Relaxed structures from a DFT study of the aqueous equilibrium [Zr(OH)4(H2O)2] + C4H7NO4 ⇌ [Zr(C4H5NO4)(OH)2(H2O)2] + 2 H2O; ligand, in any protonation state: iminodiacetate

They can include metastable forms and fragments. Learned potentials proposed many of the starting structures.

A dissolved species (4 C, 9 H, 1 N, 7 O and 1 Zr atoms, singlet), relaxed in B3LYP-D4 in a continuum of water:
22
pbc="F F F"
Zr -0.339 -1.372 0.397
N 0.262 1.017 0.287
C -0.286 1.611 -0.946
C -0.598 0.567 -2.013
O -0.776 0.901 -3.185
O -0.702 -0.653 -1.585
C 1.725 1.127 0.437
C 2.456 -0.143 0.013
O 1.734 -1.226 0.007
O 3.657 -0.123 -0.251
H -0.179 1.467 1.089
H 0.382 2.377 -1.366
H -1.243 2.102 -0.71
H 2.134 1.989 -0.11
H 1.961 1.267 1.504
O -0.52 -3.308 0.039
O -2.463 -0.631 0.575
O -0.29 -1.209 2.364
H -0.406 -0.503 3.014
H -0.444 -3.876 -0.74
H -3.063 -0.579 -0.186
H -3.001 -0.804 1.365

A dissolved species (4 C, 11 H, 1 N, 8 O and 1 Zr atoms, singlet), relaxed in B3LYP-D4 in a continuum of water:
25
pbc="F F F"
Zr -0.997 0.399 0.018
N 1.131 -0.698 -0.127
C 0.993 -2.08 -0.602
C -0.188 -2.165 -1.559
O -1.027 -1.182 -1.479
O -0.322 -3.127 -2.319
C 1.914 -0.525 1.104
C 1.586 0.824 1.732
O 0.473 1.356 1.342
O 2.335 1.327 2.574
H 1.591 -0.159 -0.868
H 1.907 -2.458 -1.085
H 0.768 -2.733 0.256
H 2.997 -0.617 0.934
H 1.618 -1.3 1.828
O -2.673 0.883 -1.04
O 0.119 1.771 -1.511
O -1.938 2.252 1.04
O -1.576 -0.834 1.455
H -2.269 -1.508 1.469
H -2.896 0.294 -1.775
H -0.408 2.233 -2.183
H -2.592 2.76 0.535
H -1.339 2.887 1.466
H 0.793 2.4 -1.204

A dissolved species (4 C, 13 H, 1 N, 9 O and 1 Zr atoms, singlet), relaxed in B3LYP-D4 in a continuum of water:
28
pbc="F F F"
Zr -0.606 1.54 1.514
N 0.698 -1.069 -2.362
C 1.653 0.063 -2.199
C 1.471 0.83 -0.893
O 0.37 0.637 -0.271
O 2.379 1.602 -0.55
C 0.828 -2.182 -1.368
C -0.358 -2.169 -0.4
O -0.157 -2.609 0.759
O -1.448 -1.72 -0.847
H -0.279 -0.73 -2.296
H 1.489 0.759 -3.035
H 2.674 -0.333 -2.269
H 1.779 -2.084 -0.833
H 0.825 -3.135 -1.915
O -1.471 3.035 0.507
O 0.032 -0.49 2.415
O 1.154 2.42 1.873
O -1.487 1.756 3.313
O -2.324 0.217 0.704
H -2.349 3.026 0.101
H -2.097 2.468 3.551
H -2.924 -0.125 1.385
H -0.051 -1.313 1.863
H 1.807 2.313 1.151
H 0.803 -1.437 -3.316
H -2.072 -0.567 0.132
H -0.34 -0.703 3.285

A dissolved species (4 C, 13 H, 1 N, 9 O and 1 Zr atoms, singlet), relaxed in B3LYP-D4 in a continuum of water:
28
pbc="F F F"
Zr 0.764 -0.003 -0.307
N -1.555 -0.75 -0.048
C -1.802 -1.176 1.341
C -0.92 -0.416 2.324
O 0.138 0.111 1.818
O -1.217 -0.371 3.526
C -2.48 0.295 -0.521
C -1.888 1.69 -0.359
O -0.605 1.735 -0.272
O -2.622 2.687 -0.363
H -1.639 -1.563 -0.658
H -1.538 -2.24 1.441
H -2.86 -1.07 1.622
H -2.661 0.154 -1.599
H -3.456 0.239 -0.017
O 2.851 -0.546 -1.376
O 0.238 -0.237 -2.251
O 1.85 1.96 -1.108
O 1.106 -1.97 0.058
O 2.589 0.498 1.122
H 1.24 2.705 -0.972
H -0.611 -0.003 -2.646
H 0.669 -2.501 0.737
H 2.94 -1.513 -1.387
H 3.453 0.147 0.852
H 2.431 0.186 2.028
H 2.9 -0.267 -2.304
H 2.684 2.217 -0.683

A dissolved species with 12 outer waters (4 C, 35 H, 1 N, 20 O and 1 Zr atoms, singlet), relaxed in B3LYP-D4 in a continuum of water:
61
pbc="F F F"
Zr -0.584 -0.509 0.077
N 1.397 -1.832 0.242
C 1.173 -3.217 -0.176
C 0.125 -3.236 -1.279
O -0.669 -2.214 -1.295
O 0.048 -4.185 -2.067
C 2.023 -1.653 1.558
C 1.876 -0.192 1.948
O 0.943 0.446 1.349
O 2.614 0.322 2.812
H 2.035 -1.384 -0.433
H 2.093 -3.716 -0.514
H 0.763 -3.793 0.67
H 3.079 -1.957 1.572
H 1.482 -2.254 2.307
O -2.512 -0.273 -0.72
O 0.541 0.405 -1.663
O -1.144 1.689 0.46
O -1.205 -1.481 1.676
H -1.857 -1.195 2.357
H -2.883 -1.027 -1.201
H 0.002 0.667 -2.465
H -1.763 2.072 -0.205
H -0.392 2.339 0.548
H 1.22 1.114 -1.508
O -1.924 -1.579 -3.728
H -1.618 -2.324 -4.29
H -1.542 -1.806 -2.853
O 5.179 -0.093 1.709
H 4.377 0.083 2.246
H 5.707 0.717 1.777
O 1.302 2.762 3.411
H 0.373 2.46 3.513
H 1.812 1.934 3.259
O -4.455 0.244 1.111
H -4.665 1.187 1.041
H -3.741 0.089 0.437
O 0.871 3.449 0.822
H 1.096 3.293 1.781
H 0.656 4.39 0.741
O 3.778 -0.24 -0.767
H 3.36 0.642 -0.832
H 4.303 -0.201 0.062
O -2.751 2.124 -1.759
H -3.647 2.489 -1.796
H -2.846 1.173 -1.464
O -1.026 1.019 -3.729
H -1.716 1.5 -3.226
H -1.388 0.107 -3.852
O -1.437 1.956 3.318
H -1.983 2.723 3.55
H -1.471 1.91 2.339
O -3.057 -0.372 3.421
H -3.635 -0.138 2.655
H -2.509 0.432 3.546
O 2.41 2.23 -1.055
H 1.939 2.758 -0.361
H 2.695 2.863 -1.73
O -0.817 -3.963 -4.704
H -0.56 -4.097 -3.762
H -1.473 -4.654 -4.885

A dissolved species with 12 outer waters (4 C, 35 H, 1 N, 20 O and 1 Zr atoms, singlet), relaxed in B3LYP-D4 in a continuum of water:
61
pbc="F F F"
Zr -0.338 -0.451 -0.173
N 1.279 -2.226 -0.084
C 0.706 -3.492 -0.543
C -0.287 -3.191 -1.652
O -0.687 -1.968 -1.719
O -0.686 -4.091 -2.406
C 1.982 -2.264 1.202
C 2.146 -0.834 1.69
O 1.299 0.005 1.211
O 3.032 -0.527 2.504
H 1.959 -1.921 -0.799
H 1.467 -4.207 -0.894
H 0.15 -3.966 0.282
H 2.958 -2.769 1.14
H 1.366 -2.8 1.942
O -2.006 0.297 -1.168
O 1.088 0.724 -1.509
O -0.783 1.57 0.806
O -1.322 -1.438 1.254
H -2.301 -1.541 1.184
H -2.586 -0.363 -1.604
H 0.765 1.136 -2.366
H -1.743 1.74 0.925
H -0.342 1.821 1.663
H 1.646 1.415 -1.045
O -3.572 1.373 0.695
H -3.117 1.002 -0.112
H -4.169 2.063 0.369
O -3.101 -3.577 -3.564
H -3.606 -4.399 -3.479
H -2.207 -3.783 -3.188
O 0.354 2.225 3.147
H 0.058 3.054 3.552
H 1.324 2.333 2.963
O -2.145 2.551 -2.589
H -2.03 3.29 -1.973
H -2.118 1.731 -2.018
O -4.095 -1.472 0.85
H -4.135 -0.499 0.948
H -4.092 -1.601 -0.125
O 2.618 2.556 -0.314
H 2.744 2.461 0.664
H 2.251 3.445 -0.435
O 0.192 1.818 -3.747
H -0.659 2.203 -3.408
H 0.728 2.576 -4.025
O 3.066 -1.144 -2.243
H 2.447 -0.399 -2.083
H 3.916 -0.836 -1.894
O 2.958 2.232 2.403
H 3.699 2.692 2.861
H 3.097 1.261 2.523
O -3.972 -1.555 -1.965
H -3.7 -2.313 -2.546
H -4.763 -1.181 -2.381
O 5.035 3.551 3.669
H 5.609 4.018 3.041
H 4.727 4.243 4.276
O -0.775 -0.357 3.786
H -0.369 0.513 3.609
H -0.959 -0.73 2.893

A dissolved species with 12 outer waters (4 C, 37 H, 1 N, 21 O and 1 Zr atoms, singlet), relaxed in B3LYP-D4 in a continuum of water:
64
pbc="F F F"
Zr -0.329 0.093 -0.308
N -2.677 -0.683 -0.336
C -3.13 -0.864 1.051
C -2.518 0.192 1.957
O -1.431 0.723 1.523
O -3.044 0.477 3.044
C -3.527 0.23 -1.118
C -2.954 1.642 -1.122
O -1.687 1.727 -0.966
O -3.701 2.621 -1.303
H -2.655 -1.594 -0.795
H -2.778 -1.839 1.417
H -4.226 -0.845 1.139
H -3.549 -0.104 -2.167
H -4.565 0.243 -0.755
O 1.814 -0.776 -0.985
O -0.554 -0.569 -2.27
O 0.99 1.769 -1.254
O -0.22 -1.754 0.567
O 1.13 0.778 1.275
H 0.642 2.065 -2.11
H -1.334 -0.3 -2.775
H -0.499 -2.508 0.021
H 1.823 -1.759 -1.179
H 2.081 0.523 1.225
H 0.884 0.747 2.242
H 2.109 -0.347 -1.803
H 1.061 2.597 -0.689
O -0.799 -3.342 -1.991
H -0.798 -2.37 -2.152
H 0.156 -3.532 -1.869
O -2.945 4.733 0.301
H -2.508 5.423 -0.22
H -3.192 4.037 -0.356
O 3.02 -4.507 0.656
H 2.647 -3.789 1.232
H 3.981 -4.442 0.762
O 1.287 -0.76 -4.226
H 1.661 0.129 -4.327
H 0.622 -0.682 -3.487
O 0.638 0.682 3.9
H 1.417 0.969 4.399
H -0.087 1.305 4.16
O -1.035 3.478 1.857
H -1.181 2.519 1.701
H -1.747 3.933 1.343
O 1.904 -2.467 2.087
H 1.12 -2.195 1.534
H 2.556 -1.759 1.942
O 1.94 -3.367 -1.58
H 2.495 -3.326 -2.394
H 2.44 -3.845 -0.874
O 1.106 3.947 0.251
H 1.91 3.969 0.792
H 0.361 3.807 0.895
O 3.605 -0.326 1.031
H 3.241 -0.546 0.145
H 4.439 0.144 0.881
O 3.098 -2.805 -3.995
H 2.494 -2.025 -4.09
H 3.991 -2.432 -3.953
O -1.511 2.32 4.42
H -2.122 1.668 3.996
H -1.359 2.968 3.703

A dissolved species with 12 outer waters (4 C, 37 H, 1 N, 21 O and 1 Zr atoms, singlet), relaxed in B3LYP-D4 in a continuum of water:
64
pbc="F F F"
Zr 0.377 -0.394 -0.436
N -1.926 -1.287 -0.559
C -2.275 -2.006 0.676
C -1.52 -1.446 1.873
O -0.452 -0.788 1.594
O -1.92 -1.661 3.027
C -2.855 -0.195 -0.888
C -2.376 1.108 -0.271
O -1.121 1.197 -0.072
O -3.182 2.025 -0.009
H -1.91 -1.952 -1.332
H -1.975 -3.061 0.577
H -3.356 -1.99 0.875
H -2.863 -0.046 -1.977
H -3.884 -0.415 -0.569
O 2.344 -0.753 -1.703
O -0.181 -0.183 -2.44
O 1.353 1.726 -0.833
O 0.711 -2.448 -0.449
O 1.998 -0.138 1.065
H 0.776 2.208 -1.475
H 0.608 -0.299 -2.991
H 0.324 -3.012 0.235
H 2.879 -1.53 -1.41
H 2.949 0.075 0.867
H 1.97 -0.572 1.963
H 2.974 -0.012 -1.839
H 1.383 2.28 0.003
O 3.886 1.538 -1.778
H 3.001 1.884 -1.513
H 4.191 2.072 -2.527
O 2.033 -1.312 3.463
H 2.826 -1.073 3.966
H 1.269 -1.017 4.023
O 3.298 -3.077 -0.641
H 2.312 -3.023 -0.511
H 3.432 -3.787 -1.286
O -2.498 3.16 2.427
H -2.249 4.091 2.325
H -2.74 2.86 1.52
O -0.374 -3.805 -2.635
H -0.892 -3.141 -3.138
H 0.023 -3.294 -1.892
O 1.448 3.157 1.408
H 0.889 2.638 2.045
H 2.343 3.136 1.779
O -0.194 -0.47 4.85
H -0.839 -0.95 4.276
H -0.208 0.433 4.471
O -0.224 1.696 2.994
H -1.06 2.197 2.832
H -0.309 0.881 2.456
O 4.583 0.459 0.644
H 5.092 -0.357 0.519
H 4.548 0.876 -0.246
O -0.416 2.505 -2.783
H -0.008 2.744 -3.629
H -0.463 1.514 -2.789
O -1.82 -1.719 -3.932
H -1.257 -1.078 -3.421
H -1.576 -1.588 -4.86
O -5.906 1.781 -0.349
H -4.925 1.84 -0.264
H -6.069 1.799 -1.304
